Pd4PtSe (C2/m, #12) | AM05 | computed band gap 0.00 eV
PtGa2SnO6 (R3) | HSE06 | computed band gap 0.00 eV
BaSrMgS2I2 (I4mm, #107) | DD-RSH-CAM | computed band gap 3.82 eV
In7NAs3Bi3 (R3m, #160), lattice fixed to that of In7NAs3Sb3 | HSE06 | computed band gap 0.00 eV